formula	functional	log10 of the gate leakage [A/cm²]
HfN on 1.8 nm HfO2 and 0.7 nm SiO2, cap plane with 1 Zr, oxygen plane with 3 vacant, contact plane with 4 vacant	Tsu-Esaki tunnelling with the PBEsol/HSE06 barrier and PBEsol band mass	-1.54
TiN electrode on a HfO2/SiO2 bilayer (2.8 nm/0.7 nm) with the oxygen plane missing 3 of its atoms, the contact plane missing 4 and the second plane containing 4 carbon	Tsu-Esaki tunnelling with the PBEsol/HSE06 barrier and PBEsol band mass	-10.7